Zr3Se (Cmcm) by DFT (PBEsol) => electronic DOS in a window of about ±0.2 eV centered on the Fermi energy 0.616 states/eV per atom